Calculated properties

r²SCAN+rVV10 run on Ag2Li7As3 (P63cm, no. 185) finished: ΔE_f = -0.63 eV atom⁻¹
DFT (r2SCAN) run on Ti3B2N2 (R-3m, no. 166) finished: average volume per atom = 9.1 Å^3/atom